Simulation summary

Calculations on the complex formed by Si incorporated on the Al sublattice and H in an interstitial position in corundum (Al2O3) (net spin 0 μB at charge 0 and 1 μB at charge -1) with HSE06 + one-dimensional multiphonon theory (remark: such values missed their lab check badly, and real capture can be far faster) yield a direct multiphonon electron capture cross-section at 300 K, charge state 0 of 6.7e-14 cm², a direct multiphonon electron capture cross-section at 150 K, charge state 0 of 1e-13 cm², a direct multiphonon electron capture cross-section at 450 K, charge state 0 of 5e-14 cm², an electron capture coefficient C_n at 300 K by direct multiphonon capture, initial charge state 0 of 1.3e-06 cm³/s and an activation energy of the electron capture cross-section near 300 K, charge state 0 of -0.02 eV.
With DD-r2SCAN + one-dimensional multiphonon theory with HSE06 coupling, we obtain for C on Si's site next to F on C's site in 4H-SiC in P63mc (on the hexagonal site of Si and the quasi-cubic site of C, net spin 0 μB at charge +1 and 1 μB at charge 0) (remark: may be a broken-symmetry spin state; the carrier changes its orbital on the way; one vibration describes it poorly; from an extrapolated curve; such values missed their lab check badly, and real capture can be far faster) a σ_p(T = 300 K) for direct multiphonon capture of a hole at a defect of charge 0 of 1.3e-19 cm².
With HSE06 + one-dimensional multiphonon theory, we obtain for the complex formed by Sn incorporated on the Ga sublattice and H in an interstitial position in GaN (net spin 0 μB at charge +2 and 1 μB at charge +1, in a metastable form at charge +2) (remark: one charge is never the lowest (negative U); the pair isn't bound at some charges; one vibration describes it poorly; from an extrapolated curve; other routes probably dominate; such values missed their lab check badly, and real capture can be far faster) a direct multiphonon electron capture cross-section at 300 K, charge state +2 of 4.7e-16 cm², a direct multiphonon electron capture cross-section at 150 K, charge state +2 of 2e-18 cm², a direct multiphonon electron capture cross-section at 450 K, charge state +2 of 4.1e-15 cm², an electron capture coefficient C_n at 300 K by direct multiphonon capture, initial charge state +2 of 1.2e-08 cm³/s and an activation energy of the electron capture cross-section near 300 K, charge state +2 of 0.17 eV.
Calculations on the complex formed by Fe incorporated on the Ga sublattice and H in an interstitial position in monoclinic Ga2O3 (on the Ga site with 6 O neighbours at a mean 2.00 Å, net spin 5 μB at charge +1 and 4 μB at charge 0, in a metastable form at charge +1) with HISS + one-dimensional multiphonon theory with HSE06 coupling (remark: other routes probably dominate; such values missed their lab check badly, and real capture can be far faster) yield a direct multiphonon electron capture cross-section at 300 K, charge state +1 of 1.1e-18 cm².
Calculations on the complex formed by Nb incorporated on the Hf sublattice and Si incorporated on the Hf sublattice in monoclinic HfO2 (net spin 1 μB at charge +2 and 0 μB at charge +1) with r2SCAN + one-dimensional multiphonon theory with HSE06 coupling (remark: the same atoms are lower as another defect; one charge would lose its carrier to a band; the host also self-traps holes; from an extrapolated curve; such values missed their lab check badly, and real capture can be far faster) yield a σ_p(T = 300 K) for direct multiphonon capture of a hole at a defect of charge +1 of 7.9e-23 cm².